First-principles data

r2SCAN run on Ta5Ge3 [No. 140] finished: sum of the 0 K compliance matrix elements S11 and S12 = 2.19 1/TPa, elastic compliance S13 at 0 K = -0.75 1/TPa, elastic compliance S33 at 0 K = 3.49 1/TPa